Calculated properties

| compound | symmetry | method | electronic permittivity | lowest optical vibration at Γ [cm⁻¹] | highest vibration at Γ, with the longitudinal shift [cm⁻¹] |
|---|---|---|---|---|---|
| KTa$_{4}$O$_{8}$F$_{5}$ | C222$_{1}$, No. 20 | r2SCAN meta-GGA | 3.47 | -20 | 957 |